monoclinic Ga2V4O9 (C2/c, no. 15) was studied in r2SCAN+U, where its total magnetic moment per atom equals 0.0 μB/atom.